Calculated properties

SrS3 (Aea2) | derived from HSE06 and from an estimate of the branch point (r2SCAN) | shifted height of the branch point above the valence-band top: 0.325 eV